According to transition-state theory on optB88-vdW//r2SCAN+rVV10, Mo(CO)6 adsorbed on a full inhibitor layer of butyltrihydroxysilane (bound by Si(nBu)(OH)3 + OH* → SiC4H11O3* + H2O; 3.6 per nm²), less one molecule per cell, on amorphous Al2O3 with 7.2 OH per nm² (1.11 nm² cell, gas at 10 Pa) (remark: not checked against measurements; one patch of a glass that a learned potential made; the reference layer relaxed to a lower form; the slab has a lower form; with estimated vibrations) has a log₁₀ of the equilibrium fractional surface coverage of the undissociated molecule at 250 °C, reactions excluded of -4.4.
According to transition-state theory on rev-vdW-DF2//r2SCAN+rVV10, (tert-butyl)(dimethylamino)dimethylsilane adsorbed on amorphous HfO2 with 6.7 OH/nm² (10 Pa gas pressure, 1.19 nm² cell) (remark: not checked against measurements; one patch of a glass that a learned potential made) has a log₁₀ of the equilibrium fractional surface coverage of the undissociated molecule at 250 °C, reactions excluded of -6.7.